Simulation summary

When a near-interface Ga dangling bond (3 × N back bonds) with SH added, Si₃N₄ on polar GaN faces (0.6 Å into the GaN from its (0001) gallium-face interface with Si₃N₄ (interface 1)) is calculated with r2SCAN (remark: one site in one model; shallow levels aren't counted; a lower structure may be missing; the passivant also bonds to other atoms; a nearby site is lower; a lower state of another sort isn't counted; the defect moves or rebonds away from this site; the carrier is trapped on other atoms nearby; its depth differs with its charge), the stable charge with the Fermi level at the VBM of GaN is 1 e and the stable charge with the Fermi level at the CBM of GaN is 0.00 e.
We ran HSE06 on a Ga vacancy with added 2 H near the interface of SiO2 on the polar faces of GaN (3.3 Å into the GaN from interface 1, the Ga face, (0001), of GaN against SiO2) (remark: one site in one model; shallow levels aren't counted; a broken-symmetry spin state) and found that its stable charge with the Fermi level at the VBM of GaN is 1 e and its stable charge with the Fermi level at the CBM of GaN is -1 e.
We ran HSE06 on the V_N + 2H defect close to the Al₂O₃/GaN(0001) interface (6.2 Å into the GaN from its (000-1) nitrogen-face interface with Al₂O₃ (interface 2)) (remark: one site in one model; shallow levels aren't counted; the passivant doesn't stay bonded at the defect) and found that its stable charge with the Fermi level at the VBM of GaN is 3 e and its stable charge with the Fermi level at the CBM of GaN is -1 e.
When V_Ga close to the coherent Al₀.₂₅Ga₀.₇₅N/GaN(0001) heterointerface, Al₀.₂₅Ga₀.₇₅N strained to GaN (in GaN, 4.2 Å from interface 2 (GaN (000-1), N face, against Al₀.₂₅Ga₀.₇₅N), 4 N neighbours) is calculated with TASK (remark: one site in one model; shallow levels aren't counted; the defect moves or rebonds away from this site; includes a wider rearrangement of the stack), the stable charge with the Fermi level at the VBM of GaN is 3 e and the stable charge with the Fermi level at the CBM of GaN is -3 e.